Calculated properties

The vacancy–magnesium complex (VN–MgB) in c-boron nitride (minimum-energy configuration at every charge state) was studied in DFT-HSE06 (remark: not checked against measurements), where its transition level above valence band (0/-1) equals 4.62 eV, its pressure coefficient of the transition level's height above the valence band (0/-1) equals 2 meV/GPa and its pressure coefficient of the transition level's depth below the conduction band (0/-1) equals 1 meV/GPa. Within r2SCAN with HSE06 band edges, a platinum interstitial (Pt_i) in HZO (Cmmm, #65) (remark: a lower state may be missing; spin-orbit coupling matters here, and is left out; less sure for a partly filled d or f shell; the carriers may be the host's own; a charge may not be stable; the host's gap may be too narrow) is found to have a transition level above valence band (-2/-4) of 4.79 eV and a transition level below conduction band (-2/-4) of 0.51 eV. The divacancy (VGe–VGe) in germanium (minimum-energy configuration at every charge state) was studied in DFT-HSE06 (remark: the spin is unsure), where its transition level above valence band (0/-2) equals 0.18 eV, its pressure coefficient of the transition level's height above the valence band (0/-2) equals -7 meV/GPa and its pressure coefficient of the transition level's depth below the conduction band (0/-2) equals 58 meV/GPa. Within DFT-HSE06, P on Si's site next to P on Si's site in β-Si3N4 (P63/m) (net spin 0 μB at charge +2 and 1 μB at charge +1) (remark: one charge is never the lowest (negative U); the pair isn't bound at some charges) is found to have a transition level above valence band (+2/+1) of 3.52 eV and a transition level below conduction band (+2/+1) of 2.25 eV. Silicon replacing bismuth (SiBi) in Aurivillius-phase strontium bismuth tantalate (Cmc21, #36) was studied in DD-RSH-CAM + a hydrogenic model with r2SCAN's band mass (remark: this method missed its lab check), where its transition level above valence band (+1/0) equals 4.43 eV and its transition level below conduction band (+1/0) equals 0.00 eV. A magnesium interstitial (Mg_i) in rock-salt lead selenide was studied in DD-RSH-CAM + a hydrogenic model with r2SCAN's band mass (remark: a lower state may be missing; spin-orbit coupling matters here, and is left out; this method missed its lab check), where its transition level above valence band (+2/+1) equals 0.54 eV, its transition level below conduction band (+2/+1) equals 0.00 eV, its transition level above valence band (+1/0) equals 0.54 eV and its transition level below conduction band (+1/0) equals 0.00 eV. interstitial Al inside the layer in free-standing monolayer 2H-WS2 was studied in r2SCAN+rVV10 + spin-orbit coupling (remark: the same atoms are lower as another defect; such values missed their lab check), where its transition level above valence band (0/-1) equals 1.21 eV, its transition level below conduction band (0/-1) equals 0.50 eV and its transition level relative to the vacuum level (0/-1) equals -4.51 eV. Interstitial Pt in 3R-MoS2 (R3m) was studied in r2SCAN+rVV10 with HSE06 band edges (remark: not converged with the cell's size; a lower state may be missing; spin-orbit coupling matters here, and is left out; less sure for a partly filled d or f shell; a charge may not be stable), where its transition level above valence band (+1/0) equals 0.01 eV and its transition level below conduction band (+1/0) equals 1.41 eV. Within DD-r2SCAN, S on Zn's site in zinc-blende ZnS (F-43m) (net spin 1 μB at charge +1 and 0 μB at charge 0) is found to have a transition level above valence band (+1/0) of 0.90 eV and a transition level below conduction band (+1/0) of 3.04 eV. Within DFT-HSE06, an adsorbed Ti atom on free-standing monolayer 2H-WSe2 under 2% biaxial compressive strain (remark: such values missed their lab check) is found to have a transition level above valence band (+2/+1) of -0.05 eV, a transition level below conduction band (+2/+1) of 2.21 eV and a transition level relative to the vacuum level (+2/+1) of -5.46 eV. A chlorine interstitial (Cl_i) in InAlP2 (P-4m2, #115) was studied in DFT-HSE06 (remark: a lower state may be missing; a charge may not be stable; this method missed its lab check), where its transition level above valence band (+1/0) equals 1.28 eV, its transition level below conduction band (+1/0) equals 0.99 eV, its transition level above valence band (0/-1) equals 1.36 eV and its transition level below conduction band (0/-1) equals 0.90 eV. Within HISS, a silicon self-interstitial (Si_i) in silicon (μ_tot(q = +1) = 1 μB, μ_tot(q = 0) = 0 μB, q = 0 in a metastable atomic configuration) (remark: one charge is never the lowest (negative U); this method missed its lab check) is found to have a transition level above valence band (+1/0) of 0.93 eV and a transition level below conduction band (+1/0) of 0.49 eV. Within DFT-r2SCAN, the vacancy–hafnium complex (VGa–HfIn) in IGZO (P2/m, #10) (cation-ordered structure, In site coordinated by 6 O, average distance 2.19 Å, total magnetic moment 1 μB for q = -1 and 0 μB for q = -2) (remark: this method missed its lab check) is found to have a transition level above valence band (-1/-2) of 0.68 eV and a transition level below conduction band (-1/-2) of 1.11 eV. Within G₀W₀@r2SCAN + r2SCAN relaxation energies, an arsenic interstitial (As_i) in Al7BN8 (Cm, #8) (chemically ordered alloy) (remark: a lower state may be missing; the host's gap may be too narrow; not converged with the cell's size; not checked against measurements) is found to have a transition level above valence band (+1/-1) of 3.66 eV and a transition level above valence band (-1/-3) of 4.55 eV. Calcium replacing aluminum (CaAl) in Al2SbAs (P-4m2, #115) (chemically ordered alloy) was studied in DFT-HSE06 (remark: spin-orbit coupling matters here, and is left out; not converged with the cell's size; a lower state may be missing; not checked against measurements), where its transition level above valence band (0/-1) equals 0.38 eV and its transition level below conduction band (0/-1) equals 0.96 eV. Niobium replacing carbon (NbC) in silicon carbodiimide nitride (Aea2, #41) was studied in r2SCAN with HSE06 band edges (remark: less sure for a partly filled d or f shell; an unsure finite-size correction; the carriers may be the host's own; a charge may not be stable; the host's gap may be too narrow; this method missed its lab check), where its transition level above valence band (-2/-3) equals 4.52 eV and its transition level below conduction band (-2/-3) equals 1.25 eV. Antimony replacing hafnium (SbHf) in hafnium silicate (I41/amd, #141) (total spin moment of 0 μB in the +1 charge state and 1 μB in the 0 charge state) was studied in HISS (remark: one charge is never the lowest (negative U); this method missed its lab check), where its transition level above valence band (+1/0) equals 4.02 eV and its transition level below conduction band (+1/0) equals 4.19 eV. Within r2SCAN with HSE06 band edges, a molybdenum interstitial (Mo_i) in cubic perovskite strontium titanate (remark: a lower state may be missing; less sure for a partly filled d or f shell; the host's gap is unsure) is found to have a transition level above valence band (+5/+4) of 1.96 eV, a transition level below conduction band (+5/+4) of 1.37 eV and a transition level below conduction band (+4/+2) of 0.67 eV. Be on Zr's site in ZrSiO4 (I41/amd) was studied in DFT-HSE06 (remark: the host's gap may be too narrow), where its transition level above valence band (+2/0) equals 1.14 eV, its transition level below conduction band (+2/0) equals 5.32 eV, its transition level above valence band (0/-2) equals 1.52 eV and its transition level below conduction band (0/-2) equals 4.94 eV. Tellurium replacing oxygen (TeO) in bixbyite indium oxide (Ia-3, #206) (μ_tot(q = +6) = 0 μB, μ_tot(q = +5) = 1 μB, q = +6 in a metastable atomic configuration) was studied in HISS (remark: it has rearranged away from the named sites; a lower state was found; one charge is never the lowest (negative U); an unsure charge correction; this method missed its lab check), where its transition level above valence band (+6/+5) equals 1.89 eV and its transition level below conduction band (+6/+5) equals 1.66 eV. Technetium replacing germanium (TcGe) in argutite (germanium dioxide) (total spin moment of 1 μB in the +2 charge state and 2 μB in the +1 charge state) was studied in HISS (remark: this method missed its lab check), where its transition level above valence band (+2/+1) equals 0.73 eV and its transition level below conduction band (+2/+1) equals 4.31 eV. Within r2SCAN+rVV10 on r2SCAN geometries, a-C:H (36% H) containing one added Mo atom (ensemble mean over amorphous models, lowest-energy site in each) (remark: not checked against measurements; the glass is a bond-switching model; an electronic state is unsure; inside a band) is found to have a transition level above valence band (+1/0) of -0.20 eV. La on Zr's site in ZrO2 (P42/nmc) was studied in r2SCAN with HSE06 band edges (remark: less sure for a partly filled d or f shell; the host's gap may be too narrow; this method missed its lab check), where its transition level above valence band (+1/-1) equals 1.34 eV and its transition level below conduction band (+1/-1) equals 4.37 eV. Within DFT-HSE06, platinum replacing germanium (PtGe) in cristobalite-like germanium diselenide (I-42d, #122) (remark: spin-orbit coupling matters here, and is left out; less sure for a partly filled d or f shell; the host's gap may be too narrow) is found to have a transition level above valence band (-1/-2) of 1.72 eV and a transition level below conduction band (-1/-2) of 0.72 eV. Cl on C's site next to a vacancy of Si in 4H-SiC (P63mc) (in its lowest form at each charge) was studied in DD-r2SCAN (remark: not checked against measurements), where its transition level above valence band (0/-1) equals 2.13 eV, its pressure coefficient of the transition level's height above the valence band (0/-1) equals 1 meV/GPa and its pressure coefficient of the transition level's depth below the conduction band (0/-1) equals 2 meV/GPa. Within r2SCAN+rVV10 with HSE06 band edges, scandium replacing molybdenum (ScMo) in 2H-molybdenum ditelluride (remark: less sure for a partly filled d or f shell; this method missed its lab check) is found to have a transition level above valence band (0/-1) of 0.49 eV, a transition level below conduction band (0/-1) of 0.69 eV, a transition level above valence band (-1/-2) of 0.82 eV and a transition level below conduction band (-1/-2) of 0.37 eV. Ni adatom on a freestanding GaTe monolayer was studied in r2SCAN+rVV10 + spin-orbit coupling (remark: the same atoms are lower as another defect; such values missed their lab check), where its transition level above valence band (+1/0) equals 0.02 eV, its transition level below conduction band (+1/0) equals 1.70 eV, its transition level relative to the vacuum level (+1/0) equals -5.39 eV, its transition level above valence band (0/-1) equals 1.88 eV, its transition level below conduction band (0/-1) equals -0.17 eV and its transition level relative to the vacuum level (0/-1) equals -3.53 eV. W on Se's site in free-standing monolayer 2H-MoSe2 was studied in r2SCAN+rVV10 + spin-orbit coupling (remark: such values missed their lab check), where its transition level above valence band (0/-1) equals 1.13 eV, its transition level below conduction band (0/-1) equals 0.33 eV and its transition level relative to the vacuum level (0/-1) equals -4.35 eV. Within HISS, the vacancy–sulfur complex (VO–SO) in zinc oxide (μ_tot(q = +2) = 0 μB, μ_tot(q = +1) = 1 μB, q = +1 in a metastable atomic configuration) (remark: one charge is never the lowest (negative U); this method missed its lab check) is found to have a transition level above valence band (+2/+1) of 2.59 eV and a transition level below conduction band (+2/+1) of 0.87 eV. Within r2SCAN with HSE06 band edges + a hydrogenic model with r2SCAN's band mass, gallium replacing magnesium (GaMg) in MgZnO2 (Pmc21, #26) (chemically ordered alloy) (remark: the host's gap may be too narrow; this method missed its lab check) is found to have a transition level above valence band (+1/0) of 3.78 eV and a transition level below conduction band (+1/0) of 0.08 eV. Mn on Ga's site next to P on N's site in wurtzite GaN (P63mc) (in its lowest form at each charge) was studied in DFT-HSE06 (remark: not checked against measurements), where its transition level above valence band (+1/0) equals 1.10 eV, its pressure coefficient of the transition level's height above the valence band (+1/0) equals 10 meV/GPa and its pressure coefficient of the transition level's depth below the conduction band (+1/0) equals 28 meV/GPa. Within DD-RSH-CAM, rhodium replacing cadmium (RhCd) in Mg3CdTe4 (P-43m, #215) (chemically ordered alloy) (remark: spin-orbit coupling matters here, and is left out; less sure for a partly filled d or f shell) is found to have a transition level above valence band (+1/0) of 0.20 eV, a transition level below conduction band (+1/0) of 3.15 eV, a transition level above valence band (0/-1) of 2.00 eV and a transition level below conduction band (0/-1) of 1.35 eV.